crystal & system & theory & remark & r(Ru-O) [Å] & d_min(Ru–Ru) [Å] & maximum Ru–Ru bond length [Å] & interatomic distance of the Ru-C bond (substrate to adsorbate) [Å] \\
\hline
(0001) face of ruthenium with 25% of its hcp hollows filled by oxygen in a 2×2 superstructure & surface Ru atom (bonded to O and 9 Ru, and to C of the adsorbate; 1.1 Å below the adsorbate-free surface's top heavy atom; one of 2 alike) beside intact adsorbed CF, adsorption density 0.99 nm⁻² & r²SCAN+rVV10 & at best metastable, as a reacted form is lower & 2.04 & 2.60 & 2.83 & 2.00 \\